First-principles data

r²SCAN+rVV10 predicts that the reaction N-H* + Ni(iPr-amd)2 → N-Ni(iPr-amd)* + HiPr-amd (first ligand exchange; iPr-amd = N,N'-diisopropylacetamidinato) on β-Si3N4(0001) with 6.0 NH2 and 6.0 NH per nm² (1.50 nm² cell) has a new Ni-N bond length in the product of 1.92 angstrom.